Computed values

Crystal; Symmetry; Functional; Result
BaSnSiSe4; P2_1/m; r²SCAN+rVV10 shifted to the HSE06 gap; "n(589 nm) at 25° from c 2.90; RI at 589 nm (along b) 2.93; refractive index at 589 nm for light polarized at 44° to a 2.97"
Hf2O(PO4)2; Cmce; r²SCAN shifted to the HSE06 gap; "index of refraction along a at a wavelength of 589 nm 1.69; RI at 589 nm (along b) 1.81; refractive index nc at 589 nm 1.77"